rev-vdW-DF2 run on adlayer of CN on Al-terminated D023-ZrAl3(110), cell cross-section 1.47 nm^2 (remark: not checked against measurements; the surface itself rearranges; may be far too high, as forms that rebuild the surface were set aside) finished: mean formation energy per adsorbate (9.5 per nm², against CH4(g), NH3(g) and H2(g)) = 2.17 eV
r2SCAN+rVV10//rev-vdW-DF2 run on an adlayer of C2H5 on Al-terminated NiAl(100), 1.0 nm² cell (remark: not checked against measurements) finished: mean formation energy per adsorbate (1.0 per nm², against CH4(g) and H2(g)) = 0.50 eV, mean formation energy per adsorbate (3.0 per nm², against CH4(g) and H2(g)) = 0.52 eV, mean formation energy per adsorbate (4.0 per nm², against CH4(g) and H2(g)) = 0.53 eV, mean formation energy per adsorbate (5.0 per nm², against CH4(g) and H2(g)) = 0.58 eV, mean formation energy per adsorbate (6.0 per nm², against CH4(g) and H2(g)) = 0.68 eV, mean formation energy per adsorbate (7.0 per nm², against CH4(g) and H2(g)) = 0.81 eV